First-principles data

rev-vdW-DF2 gives the reaction Ti(CH3)2Cp2* → Ti(CH3)Cp2* + CH3* on Si-terminated C54-TiSi2(111) precovered with 2.8 (Cp) per nm² (1.82 nm² surface supercell) (remark: this method missed its lab check on clean surfaces' barriers; any barrier to entering the layer is left out; no saddle, and the path may rise further) an E_a,app along the proposed path (gas-phase reactant as reference) of -0.56 eV.

RPBE//rev-vdW-DF2 gives the reaction Si2Cl6* → SiCl2SiCl3* + Cl* on Si-terminated NbSi2(10-12) precovered with 6.5 CH3 per nm² (1.53 nm² cell) (remark: the surface itself rearranges; the layer rearranges into a higher form than its reference, and a lower one may exist; may include a further rebuilding of the surface; any barrier to entering the layer is left out; no saddle, and the path may rise further) an E_a,app along the proposed path (gas-phase reactant as reference) of 3.40 eV.

RPBE//rev-vdW-DF2 gives the reaction MoO2Br2* → MoOBr2* + O* on Si-terminated Mo3Si(110) precovered with 7.4 Br per nm² (1.35 nm² cell) (remark: the layer rearranges into a higher form than its reference, and a lower one may exist; any barrier to entering the layer is left out; no saddle, and the path may rise further) an E_a,app along the proposed path (gas-phase reactant as reference) of 3.04 eV.

optB88-vdW//rev-vdW-DF2 predicts that SiH2I2* → SiHI2* + H* on Si-terminated RhSi(011) (MnP type, b < a < c) with 8.8 Cl nm⁻² preadsorbed (1.58 nm² surface supercell) (remark: the same calculation in rev-vdW-DF2 missed its lab check on clean surfaces' barriers; any barrier to entering the layer is left out; no saddle, and the path may rise further) has an E_a,app along the proposed path (gas-phase reactant as reference) of -0.02 eV.

r2SCAN+rVV10//rev-vdW-DF2 gives the reaction O2* → 2 O* on Rh(211) precovered with 7.5 O per nm² (1.07 nm² cell) (remark: the same calculation in rev-vdW-DF2 missed its lab check on clean surfaces' barriers; the layer rearranges into a higher form than its reference, and a lower one may exist; any barrier to entering the layer is left out; no saddle, as the path falls straight to the products; the slab's lower magnetic state isn't used; the top lies below the separated reactants or products) an E_a,app along the proposed path (gas-phase reactant as reference) of -1.18 eV.

r2SCAN+rVV10//rev-vdW-DF2 gives the reaction HBr* → Br* + H* on Hf/N-terminated HfN(100) (remark: the same calculation in rev-vdW-DF2 missed its lab check; probably too high; no saddle, as the path falls straight to the products; a reactant or product has no intact minimum) an E_a,app along the proposed path (gas-phase reactant as reference) of -0.65 eV.

rev-vdW-DF2 predicts that the elementary step HI_ad → H_ad + I_ad on the Ir(111) surface in the presence of 2.9 coadsorbed CH2CHCH2 per nm² (1.03 nm² surface supercell) (remark: this method missed its lab check on clean surfaces' barriers; any barrier to entering the layer is left out; no saddle, as the path falls straight to the products) has an E_a,app along the proposed path (gas-phase reactant as reference) of -0.65 eV.

RPBE//rev-vdW-DF2 gives the elementary step Ru(PF3)5* → Ru(PF3)4* + PF3* on Ru(0001) at an H precoverage of 7.5 nm⁻² (1.59 nm² surface supercell) (remark: the barrier may be too high, as the path starts above the reactants' lowest state; no saddle was found on the path) an E_a,app along the proposed path (gas-phase reactant as reference) of 2.86 eV.